r2SCAN+rVV10 run on PdZrSe₂S₂ (#166) finished: ρ_calc = 5.09 g/cm³, energy relative to competing phases = 26 meV/atom, cohesive energy of the solid = 4.70 eV/atom
DFT-r2SCAN run on BeCO₃ (#40) finished: E_f = -2.05 eV/atom [lab value: BeCO3 (phase not stated): formation enthalpy -1025.1 kJ/mol, or -2.1248 eV/atom (298.15 K)]
r2SCAN+rVV10 run on BaMgSi (#62) finished: E_f = -0.44 eV/atom
DFT-PBEsol run on BaSbTe₂ (#123), wavelength: 633, thickness: 10 finished: lowest plasma energy ħω_p over all polarisations = 5.26 eV, reflectance at 633 nm = 65 %, plasmonic figure of merit −ε′/ε″ at 633 nm = 0.74, CIELAB lightness = 81, redness (a*) = 2, CIELAB b* = 11
HSE06, of the electrons alone, at long wavelengths run on K₂GeAs₂O₆ (#166) finished: birefringence = 0.245, index of refraction (n) = 1.810
DFT-r2SCAN run on LaTh2 (P-3m1) finished: ρ_calc = 9.97 g/cm³, energy relative to competing phases = 13 meV/atom, cohesive energy of the solid = 5.26 eV/atom, DOS at the Fermi level = 1.32 per eV per atom
GLLB-SC run on BaNb₂WSe₆ (#189) finished: computed Eg,dir − Eg (GLLB-SC) = 0.00 eV
r2SCAN+rVV10 run on Ag2Se (R-3m) finished: net magnetization = 0.00 μB/atom
r2SCAN+rVV10 run on AlF3 (I4132) (remark: without LO-TO splitting) finished: highest-frequency Γ mode without LO–TO splitting = 679 cm⁻¹
r2SCAN+rVV10 run on Mg₂GaTe₂I₃ (#156) (remark: or more) finished: effective hole mass mh* along the direction of largest mass = 50 m₀
r2SCAN+D4 run on VO(OH) (Pmn21) finished: volume per atom = 8.1 Å³/atom
r2SCAN+rVV10 run on Li₂NiN (#191) finished: lowest plasma energy ħω_p over all polarisations = 2.07 eV, flat-surface absorptance averaged over the solar spectrum = 53 %, plasmonic figure of merit −ε′/ε″ at 633 nm = 0.03, reflectance at 633 nm = 47 %, visible light transmittance of a film 10 nm thick = 58 %, polarization contrast in reflectance at 633 nm = 55 points
DFT-HSE06 run on BaCuSbTe₃ (#31) finished: computed energy band gap = 1.07 eV
DFT-r2SCAN run on CaRh2Ge2 (I4/mmm) finished: net magnetization = 0.00 μB/atom
r2SCAN, of the electrons alone, at long wavelengths run on pyrochlore Hg₂Ta₂O₇ finished: birefringence = 0.000, index of refraction (n) = 2.479
r2SCAN+rVV10 run on ordered Ba₀.₂₅Ca₀.₇₅Te (#194) finished: ρ_calc = 4.63 g/cm³, energy relative to competing phases = 31 meV/atom, cohesive energy of the solid = 4.30 eV/atom